## hydroxylated α-cristobalite SiO2(101) with 4.9 single silanols per nm², reaction O-Hf(C5H5)2Me* + H2O → O-Hf(C5H5)2(OH)* + CH4 (co-reactant's ligand exchange; following O-H* + HfCp2Me2 → O-Hf(C5H5)2Me* + CH4; the grafted Hf is bonded to one O of the surface), A = 1.63 nm² per surface cell
transition-state theory on RPBE//r²SCAN+rVV10 results
remark: r2SCAN+rVV10 missed its lab check on barriers; the saddle may be that of another motion
log10 of the rate of crossing the barrier in s⁻¹ (from the gas at 1 Torr, per free site, 100 °C): -9.3
log10 of the rate of crossing the barrier in s⁻¹ (from the gas at 1 Torr, per free site, 200 °C): -6.9
log10 of the rate of crossing the barrier in s⁻¹ (from the gas at 1 Torr, per free site, 300 °C): -5.3
log10 of the rate of crossing the barrier in s⁻¹ (from the gas at 1 Torr, per free site, 400 °C): -4.2
log10 of the rate constant of crossing the barrier in s⁻¹ (from the adsorbed state, 100 °C): -1.5
log10 of the rate constant of crossing the barrier in s⁻¹ (from the adsorbed state, 200 °C): 1.6

## beta-Si3N4 (P63/m), Os on Si's site, charge -1, spin 1/2, about Cs symmetry, nucleus: Si with 4 N at 1.67 to 1.78 Å, 2.71 Å from the atom with the most spin
r²SCAN on HSE06 geometries results
net spin on the atom (in its Voronoi cell): 0.003 electrons

## 4H-SiC (P63mc), Al on Si's site next to B on C's site, 4H polytype, charge +1, spin 1/2, on the hexagonal site of Si and the quasi-cubic site of C, about Cs symmetry, nucleus: B with 3 Si at 1.93 to 1.96 Å and 1 Al at 2.38 Å, part of the defect and with the most spin
HSE06 hybrid DFT results
remark: this charge is never the stable one; probably depends on the cell's size; in a test radical the isotropic part was over 25% off the all-electron value
isotropic ¹¹B hyperfine coupling a: 4.33 MHz
axial ¹¹B hyperfine coupling b (A∥ = a + 2b): 13.8 MHz

## amorphous mixed oxide of indium, gallium and zinc in the atomic proportions 5:1:3, O atom (bonded to 2 In and 1 Ga; 3.53 Å from the defect) at an O vacancy holding one H (charge -1; as H on metal; the missing O was bonded to 4 In; nearest metals In at 1.8 Å, In at 1.9 Å, In at 2.1 Å, In at 2.8 Å and Ga at 3.7 Å)
r2SCAN meta-GGA results
remark: such values missed their lab check; a learned potential made the glass; it may ionize in a larger cell; metals trap two of the electrons, and in HSE06 such forms are almost never as stable as charge +1
quadrupole coupling C_Q of ¹⁷O: 4.46 MHz
field-gradient asymmetry η: 0.38

## bare anatase-phase TiO2 (101) substrate, surface Ti atom (bonded to 5 O, and to N of the adsorbate; 0.7 Å below the adsorbate-free surface's top heavy atom) beside intact adsorbed N2H4, coverage 0.86 × 10¹⁴ cm⁻²
HSE06 ΔSCF on r²SCAN+rVV10 geometries results
remark: less sure, as electrons probably drifted into a level that the hole pulls down; less sure for a transition metal in a compound
core-level Ti 2p3/2 binding-energy shift (relative to the substrate's own line): -0.17 eV

## the reaction Ti(N(CH3)2)3(Cp)* + H* → Ti(N(CH3)2)3* + CpH* on Si/Ti-terminated C54-TiSi2(131) (axes a < b < c)
optB88-vdW//rev-vdW-DF2 results
remark: this method puts whole depositions too far uphill; an adsorbate's ring lies on the surface, and has nearly left its metal
reaction energy (each species adsorbed separately): -1.84 eV

## amorphous MgSiO3, reaction Mg-O + NH3 → Mg-NH2 + H-O of one molecule with one Mg-O bond, at one 1.91 Å bond picked for a low transition state, with the attacked Mg bonded to 5 O, and the leaving O to 1 Si and 2 Mg at angles of 88° and 170° to the bond, in the product
r²SCAN+rVV10 results
remark: a learned potential made the glass; other bonds change too; the attacked bond doesn't fully break
Bader charge of the attacked Mg: 1.71 e
Bader charge of the leaving O: -1.54 e
Bader charge of the molecule's N: -1.51 e
Bader charge of the transferred H: 0.67 e

## wurtzite GaN (#186), nearest-neighbor Be_{Ga}–P_{N} pair, charge +1, C1 symmetry, local vibrational mode: the highest of 8
HSE06 at r²SCAN's lattice results
harmonic wavenumber: 846 cm-1

## 4H-SiC(1-100)/SiO2 interface structure, interstitial C (charge -1; spin moment 1 μB; 1.1 Å into the amorphous SiO2 from the interface; nearest its centre are C at 0.0 Å, O at 1.2 Å and C at 1.5 Å) in a stack
PBEsol on HSE06 geometries results
remark: atoms' shifts narrowly missed their lab check; one small model of the interface; includes a wider rearrangement of the stack; atoms move off their sites
initial-state O 1s binding-energy shift caused by the defect (one atom 2.9 Å from the defect's centre): -0.49 eV
initial-state Si 2p binding-energy shift caused by the defect (one atom 3.2 Å from the defect's centre, the lower in value of 2 sorts there): -0.57 eV
initial-state Si 2p binding-energy shift caused by the defect (one atom 3.2 Å from the defect's centre, the higher in value of 2 sorts there): -0.35 eV
initial-state O 1s binding-energy shift caused by the defect (one atom 3.3 Å from the defect's centre): -0.40 eV
initial-state C 1s binding-energy shift caused by the defect (one atom 3.4 Å from the defect's centre, the 3rd highest in value of 3 sorts there): -0.64 eV
initial-state C 1s binding-energy shift caused by the defect (one atom 3.4 Å from the defect's centre, the 2nd highest in value of 3 sorts there): -0.44 eV

## RuTi (#221), sodium impurity atoms dissolved, chemical potentials bounded by the elemental phases or spontaneous vacancy formation, competing compounds not considered
optB86b-vdW on r²SCAN geometries results
remark: the same calculation in r2SCAN missed its lab check; this route is in doubt
equilibrium activation energy of diffusion by Ru vacancies, from its most stable site (Ru-rich): 8.81 eV
equilibrium activation energy of diffusion by Ru vacancies, from its most stable site (Ti-rich): 4.98 eV

## clean Ru(0001) surface, surface Ru atom (bonded to 9 Ru, and to N of the adsorbate; 0.1 Å above the adsorbate-free surface's top heavy atom) beside intact adsorbed HNEt2, coverage 0.99 × 10¹⁴ cm⁻²
r²SCAN ΔSCF on r²SCAN+rVV10 geometries results
remark: its lab check passed, but had no case like this
core-level Ru 3d5/2 binding energy (from the Fermi level, calibrated to one measured line): 279.82 eV
core-level Ru 3d5/2 binding-energy shift (relative to the substrate's own line): -0.18 eV
initial-state part of the Ru 3d5/2 shift (relative to the substrate's own line): -0.15 eV
final-state (screening) part of the Ru 3d5/2 shift (relative to the substrate's own line): -0.03 eV

## Ta2O5 glass, reaction Ta-O + H2S → Ta-SH + H-O of one molecule with one Ta-O bond, product structure from scission of a representative 1.9 Å bond in a 141° Ta–O–Ta bridge, target Ta originally bound to 6 O, departing O to 2 Ta
r²SCAN+rVV10 results
remark: a learned potential made the glass; other bonds change too; the attacked bond doesn't fully break
Bader charge of the attacked Ta: 2.84 e
Bader charge of the leaving O: -1.30 e
Bader charge of the molecule's S: -0.53 e
Bader charge of the transferred H: 0.67 e